Calculated properties

FeNi6 (space group C2/m, no. 12) | PET-OMat-S (machine-learned potential) (remark: without LO-TO splitting) | highest optical phonon frequency at Γ 285 1/cm
Mo3WSi8 (space group Immm) | SevenNet-l3i5 (machine-learned potential) (remark: without LO-TO splitting) | highest optical phonon frequency at Γ 474 1/cm
Pb2ZrTiO6 (space group Amm2, no. 38) | PBE (remark: without LO-TO splitting) | highest optical phonon frequency at Γ 784 1/cm
Ta2NbGe3Si3 (space group C2, no. 5) | MACE-MPA-0 (machine-learned potential) (remark: without LO-TO splitting) | highest optical phonon frequency at Γ 330 1/cm
CeZrO2S2 (space group R3m, no. 160) | PBE+D3(BJ) (remark: without LO-TO splitting) | highest optical phonon frequency at Γ 495 1/cm
Ti5C2N3 (space group Immm, no. 71) | MACE-MPA-0 (machine-learned potential) (remark: without LO-TO splitting) | highest optical phonon frequency at Γ 625 1/cm
TaVN (space group P4/nmm, no. 129) | PET-OMat-S (machine-learned potential) (remark: without LO-TO splitting) | highest optical phonon frequency at Γ 556 1/cm
CdHgZnTe3 (space group Imm2) | PBEsol (remark: without LO-TO splitting) | highest optical phonon frequency at Γ 172 1/cm